Calculated properties

r2SCAN+rVV10 predicts that a shorted capacitor of tetragonal (P4mm) PbTiO3 (001) between Ir-ended IrAl(001) electrodes (17 cation planes thick, ending in PbO, CsCl-type IrAl strained to fit the film, abrupt single-domain model) (remark: not checked against measurements; the electrode is strained by up to 8.3%; sensitive to the k-mesh) has an out-of-plane electric field in the film (negative if it opposes the polarization) of 0.0 MV/cm.